First-principles data

| compound | symmetry | method | enthalpy of formation [eV atom⁻¹] |
|---|---|---|---|
| TaInS2 | P-6m2 | PBE | -0.87 |